Calculated properties

intermetallic ZrIrPtZn [I-4m2, tetragonal] | PET-OMat-S (machine-learned potential) | lowest Γ-point phonon frequency excluding acoustic modes (imaginary reported as negative): 115.2 cm⁻¹
L12 Pt3Ag [Pm-3m], +2% uniaxial strain along [110] | optB88-vdW | lowest Γ-point phonon frequency excluding acoustic modes (imaginary reported as negative): 108.0 cm⁻¹
tungsten gallium carbide W2GaC [P6_3/mmc, hexagonal], at 1.5 GPa | MACE-MPA-0 (machine-learned potential) | lowest Γ-point phonon frequency excluding acoustic modes (imaginary reported as negative): 54.09 cm⁻¹
In2Ga5P4As3 [Cm] | DFT-PBEsol | lowest Γ-point phonon frequency excluding acoustic modes (imaginary reported as negative): 50.00 cm⁻¹